Computed values

compound & theory & remark & result \\
\hline
a fault with a vector of about [0.44 -0.38 0.5], which began as the Al-rich antiphase boundary on (2 1 0) with displacement vector 1/2[1 -1 1] in CsCl-type RhAl & r2SCAN & it slid to another displacement vector as it relaxed & maximum interstitial hole radius, hole centre to nearest atom centre 1.75 angstrom \\
the Σ3 (110)/(114)[1-10] asymmetric tilt grain boundary in L12 Al3Sc & r2SCAN & a lower structure may exist & distance from the center of the largest interstitial hole to the nearest nucleus 2.19 angstrom \\
(30-32) twin boundary in WC-type TaN & r2SCAN & a lower structure may exist & distance from the center of the largest interstitial hole to the nearest nucleus 2.16 angstrom \\
asymmetric 43.2° grain boundary (5 -8 4)/(-10 -2 1) (Σ35) in fcc Al & r2SCAN & a lower structure may exist & maximum interstitial hole radius, hole centre to nearest atom centre 2.18 angstrom \\
Σ5 (210)[001] symmetric tilt grain boundary in diamond-cubic Ge & r2SCAN & - & distance from the center of the largest interstitial hole to the nearest nucleus 2.64 angstrom \\
the Σ39 (111) twist grain boundary in fcc Cu & r2SCAN & - & distance from the center of the largest interstitial hole to the nearest nucleus 1.79 angstrom \\
(21-31) twin boundary in WC-type MoP & r2SCAN & - & distance from the center of the largest interstitial hole to the nearest nucleus 2.27 angstrom \\
asymmetric 41.0° grain boundary (1 -11 7)/(3 -3 1) (Σ57) in fcc Ir & r2SCAN & - & maximum interstitial hole radius, hole centre to nearest atom centre 2.20 angstrom \\